{"formula": "TaV4W", "sg": "F-43m, #216", "xc": "PBEsol + spin-orbit coupling", "plasma energy ħω_p [eV]": 3.5, "RMS Fermi speed [×10⁶ m/s]": 0.49, "Allen–Dynes logarithmically averaged phonon energy [meV]": 27, "root-mean-square phonon energy ħω_2 weighted by electron–phonon coupling [meV]": 31, "λ⟨ω²⟩ [meV²]": 140, "phonon energy ħω where cumulative λ(ω) reaches λ/2 [meV]": 31}